{"formula": "TiNi2Si6", "sg": "#164", "xc": "r2SCAN+SOC", "density of states within about 0.4 eV of the Fermi level [states/eV per atom]": 0.341}
{"formula": "dinickel germanide", "sg": "#194", "case": "Pt(Ni) (14-fold site), 1 out of 24", "xc": "PBEsol", "density of states within about 0.4 eV of the Fermi level [states/eV per atom]": 0.567}
{"formula": "Si8CGe7", "sg": "#6", "case": "Ga(Si) (site 3 of 8), 1 out of 16", "xc": "HISS", "density of states within about 0.4 eV of the Fermi level [states/eV per atom]": 0.105}
{"formula": "Ba5Ag3", "sg": "#69", "case": "He(i) (q = 0), 32-atom simulation cell", "xc": "r2SCAN+D4", "density of states within about 0.4 eV of the Fermi level [states/eV per atom]": 0.959}
{"formula": "L12 TaIr3", "sg": "Pm-3m", "case": "Pd substituting for Ir, 1 in 24", "xc": "optB88-vdW", "density of states within about 0.4 eV of the Fermi level [states/eV per atom]": 0.395}
{"formula": "CsF2", "sg": "#139", "xc": "r2SCAN+SOC", "density of states within about 0.4 eV of the Fermi level [states/eV per atom]": 0.549}
{"formula": "LaInAl", "sg": "#62", "xc": "mBEEF", "density of states within about 0.4 eV of the Fermi level [states/eV per atom]": 0.651}
{"formula": "Ta3B4", "sg": "#71", "case": "In(Ta) (7-fold site), doped with 16.7% indium", "xc": "HISS", "density of states within about 0.4 eV of the Fermi level [states/eV per atom]": 0.172}